{"formula": "Cu3BO3", "sg": "R-3c", "case": "(01-12) surface", "xc": "r2SCAN+U", "remark": "may be polar", "surface energy [J/m²]": 0.56}
{"formula": "orthorhombic BiLaO2Te", "sg": "Cmcm", "case": "(110) facet", "xc": "DFT (r2SCAN)", "surface energy [J/m²]": 0.54}
{"formula": "monoclinic SnCdAgCs4Sb", "sg": "Cm", "case": "(010) facet", "xc": "r2SCAN+rVV10", "surface energy [J/m²]": 0.24}
{"formula": "cubic FeNbSb", "sg": "F-43m", "case": "(111) facet, no spin", "xc": "DFT (r2SCAN)", "remark": "may be polar", "surface energy [J/m²]": 2.06}
{"formula": "triclinic VFeO4", "sg": "P-1", "case": "(010) facet", "xc": "r2SCAN+U", "surface energy [J/m²]": 0.73}
{"formula": "tetragonal Al2ZnGeN4", "sg": "I-42m", "case": "(102) facet", "xc": "DFT (r2SCAN)", "surface energy [J/m²]": 2.30}
{"formula": "monoclinic CuC2H6SeCl", "sg": "P2_1/c", "case": "(100) facet, another cut", "xc": "r2SCAN+rVV10", "surface energy [J/m²]": 0.31}
{"formula": "tetragonal TcMo2Ge", "sg": "P4_2/mmc", "case": "(112) facet", "xc": "DFT-PBEsol", "surface energy [J/m²]": 2.54}
{"formula": "monoclinic NaGeVO5", "sg": "P2_1/c", "case": "(100) facet", "xc": "r2SCAN+rVV10", "surface energy [J/m²]": 0.79}
{"formula": "CrMnCo4GaSn", "sg": "P4/mmm", "case": "(111) surface", "xc": "DFT (r2SCAN)", "surface energy [J/m²]": 2.01}
{"formula": "Sc2BeSi3", "sg": "P6/mmm", "case": "(21-31) surface", "xc": "r2SCAN+rVV10", "surface energy [J/m²]": 1.46}
{"formula": "rhombohedral Zr3N2", "sg": "R-3c", "case": "(01-12) facet", "xc": "DFT (r2SCAN)", "surface energy [J/m²]": 2.00}